DFT results

PBEsol at r²SCAN's lattice run on diamond cubic elemental silicon (#227), N–B complex (N_Si–B_Si), charge state -1, C_3v symmetry finished: ⟨d(N–Si)⟩ (defect N, 3 neighbors, 64-site cell, 1 k-point) = 1.846 Å, ⟨d(B–Si)⟩ (defect B, 3 neighbors, 64-site cell, 1 k-point) = 2.014 Å